Within MACE-MPA-0 (machine-learned potential), orthorhombic intermetallic W2Au10Zn3Pd in Amm2 is found to have an atomic volume of 17.0 A^3/atom.
Within OFR2, monoclinic hafnium zirconium titanium telluride (HfZr2TiTe8) in P2/m is found to have an average DOS within approximately ±0.4 eV of the Fermi level of 0.370 states/eV per atom.
Within EAM (force field), tetragonal intermetallic CoPtCu2 in I4/mmm is found to have a lowest optical-branch frequency at the BZ center (negative for an imaginary mode) of 141.1 cm⁻¹.
Within GGA-PBEsol, triclinic rubidium bismuth oxide (Rb2Bi2O5) in P1 (remark: doubtful: the cells may differ in a second way, such as a distortion that only some of them made, so their differences needn't come from the stated change) is found to have a low-frequency dielectric constant of 10.9.
monoclinic CaZrGe2O7 in C2 was studied in MACE-MPA-0 (machine-learned potential), where its atomic volume equals 13.9 A^3/atom.
Within GGA-PBEsol, the (010) surface plane of monoclinic rubidium copper zirconium sulfide (Rb2Cu2ZrS4) in C2/m (7.6 Å thick) is found to have a surface energy σ of 0.52 J m⁻².
Ta4MoSe10 in Cm was studied in r2SCAN+D3(BJ), where its unit-cell parameter a equals 5.925 Å, its unit cell dimension b equals 3.421 Å and its cell length c equals 32.17 Å.
Iridium incorporated on the cobalt sublattice (12-fold site) in hexagonal intermetallic Co2Al5 in P6_3/mmc (1 in every 8 substituted) was studied in DFT-LDA (remark: doubtful: it includes the strain energy of another functional's geometry), where its ΔE_sub equals -0.90 eV.
Within HISS, fluorine incorporated on the oxygen sublattice (site 2 of 7) in triclinic barium cadmium pyrophosphate (BaCdP2O7) in P-1 (1 in every 28 substituted) is found to have a calculated maximum gap around the Fermi energy of 4.011 eV, a calculated occupied-unoccupied gap of 1.568 eV, a net spin magnetic moment per cell of 1 Bohr magnetons and a largest single-site spin moment (m_max) of 0.132 Bohr magnetons.
LaPtAs in P63/mmc was studied in HSE, where its average DOS within approximately ±0.4 eV of the Fermi level equals 0.238 states/eV per atom.
Within DFT-LDA, triclinic HfZrI3BrCl2 in P1 (remark: doubtful) is found to have an average DOS within approximately ±0.4 eV of the Fermi level of 0.523 states/eV per atom.
CoNi3Cu3 in Imm2 was studied in PBEsol+DMFT, where its largest lasting magnetic moment of any d shell in the paramagnetic regime equals 1.218 Bohr magnetons, its max. instantaneous d moment equals 1.704 Bohr magnetons and its QP mass enhancement equals 2.729.
Within rVV10, a neutral hafnium self-interstitial in trigonal hafnium platinum selenide (Hf3PtSe8) in P-3m1 (36-atom host supercell, chemical potentials taken from the elemental phases) is found to have a formation energy of -0.34 eV.
The (010) surface plane of monoclinic scandium indium sulfide (ScIn3S6) in P2_1/m (3.8 Å thick) was studied in DFT-LDA, where its electron affinity χ equals 4.95 eV.
the tetragonal intermetallic Cr3Pd2(110) surface in I4/mmm (3.9 Å thick) was studied in MS-B86bl (remark: doubtful: it includes the strain energy of another functional's geometry), where its surface energy σ equals 2.04 J m⁻².
Within rVV10, monoclinic Ga10Al6PSe13S2 in Pm (two solute atoms near each other) (remark: doubtful) is found to have a pair interaction energy E_int (negative values indicate attraction) of -0.181 eV.